MoAgCl$_6$ (R$\bar{3}$) by PET-OMat-S (machine-learned potential) => energy of formation -0.93 eV per atom
TaVGe (I4/mmm) by SCAN (remark: doubtful: it includes the strain energy of another functional's geometry) => energy of formation -0.42 eV per atom
Pt$_3$Ag$_2$Cu$_2$ (C2/m) by LDA (remark: doubtful: it includes the strain energy of another functional's geometry) => energy of formation 0.00 eV per atom
Ca$_5$Cd$_4$Al (P4/mmm) by PBEsol => energy of formation -0.33 eV per atom
CdSbTe$_2$Cl (C2/m) by HSE06 => energy of formation -0.48 eV per atom
Mg$_2$Ta$_3$O$_8$ (C2/m) by vdW-DF2 (remark: doubtful: it includes the strain energy of another functional's geometry) => energy of formation -2.89 eV per atom
MnPt$_3$Ni$_{12}$ (P4/mmm) by BEEF-vdW (remark: doubtful: it includes the strain energy of another functional's geometry) => energy of formation -0.05 eV per atom
BaIn3 (Pm-3m) by r2SCAN => energy of formation -0.33 eV per atom